First-principles data

r2SCAN predicts that arsenic on the zirconium site in m-ZrO₂ has a Bader charge of the As atom (defect charge +1) of 2.78 e and a Bader charge of the As atom (defect charge -1) of 1.87 e.
r2SCAN+rVV10 predicts that a neutral As atom on N's site in clean Ga-adatom GaN(0001)-(2×2) surface (surface supercell of 1.05 nm²) has a Bader charge of the As atom (in the second atomic layer) of -0.83 e and a Bader charge of the As atom (in the sixth atomic layer) of -1.02 e.
r2SCAN gives As on O's site in Si2ON2 (Cmc21) a Bader charge of the As atom (defect charge +3) of 0.65 e, a Bader charge of the As atom (defect charge +2) of 0.12 e, a Bader charge of the As atom (defect charge 0) of -1.11 e and a Bader charge of the As atom (defect charge -1) of -1.62 e.
r2SCAN+rVV10 gives As on Zn's site in ZnTe (F-43m) a Bader charge of the As atom (defect charge +1) of 0.25 e, a Bader charge of the As atom (defect charge 0) of 0.11 e, a Bader charge of the As atom (defect charge -1) of -0.06 e and a Bader charge of the As atom (defect charge -3) of -0.47 e.
r2SCAN predicts that As on Ti's site in cubic SrTiO3 (Pm-3m) (remark: this charge state isn't settled) has a Bader charge of the As atom (defect charge -1) of 1.85 e.
r2SCAN+rVV10 predicts that arsenic on the molybdenum site in 2H-MoSe₂ has a Bader charge of the As atom (defect charge 0) of 0.43 e and a Bader charge of the As atom (defect charge -1) of 0.44 e.
r2SCAN+rVV10 gives a neutral As atom on Si's site in H-covered 4H-SiC(000-1) (0.98 nm² cell) (remark: a state is metallic, and so sensitive to the k-mesh; a structure isn't fully relaxed; charges from the smooth valence density) a Bader charge of the As atom (in the second atomic layer) of 1.36 e.
r2SCAN gives arsenic on the indium site in bixbyite In₂O₃ (substitutional site 8a, coordination number 6 with O ligands, mean bond length at the site 2.18 Å) a Bader charge of the As atom (defect charge +2) of 2.76 e.